Formula  Space group  Theory  Remark  net magnetic moment μ [μB per atom]
GeF2  P212121  r²SCAN  -  0.00
orthorhombic Nb2Os4Si3  #46  GGA-PBE  -  0.00
YFe6Co7  R-3c  r²SCAN  -  2.04
tetragonal LuFe2B2  #139  r²SCAN  -  0.67
CsBa3GeCl3  Pmmm  HSEsol  -  0.00
cubic LiYSn  #216  r²SCAN  -  0.00
marcasite-type ruthenium diphosphide  -  r2SCAN+rVV10  -  0.00
CsCrVF5  Imma  r2SCAN+U  the magnetic order is undecided  0.38
LuBiO4  I-4m2  HSE  -  0.00
rhombohedral AgCSO3F3 (silver triflate)  #146  r²SCAN  -  0.00
monoclinic Li3RhH6  #14  r²SCAN  -  0.00
PI3  P63  r2SCAN+D4  -  0.00
Bi2CoFeO6  Pmn21  r2SCAN+U  -  0.00
cubic Ba2AlTaO6 (barium aluminum tantalate)  #225  GGA-PBE  -  0.00
tetragonal AcNbO4  #88  r2SCAN+rVV10  -  0.00
orthorhombic Fe(OH)Cl  #36  r2SCAN+U+rVV10  the magnetic order is undecided  1.00
PbAuF8  C2/m  r²SCAN  -  0.00
Ca2Ge2ICl5  R-3m  r2SCAN+rVV10  -  0.00
hexagonal Na3U2Sb3  #193  GGA-PBE  -  0.73
orthorhombic VCrRh6  #59  r²SCAN  -  0.00
tetragonal Na2SrTiO4  #121  r²SCAN  -  0.00
La2ThO4Cl2  I4/mmm  r²SCAN  -  0.00
monoclinic TlLuMg3S5  #11  r2SCAN+rVV10  -  0.00
cubic Sr2InTaO6  #225  GGA-PBE  -  0.00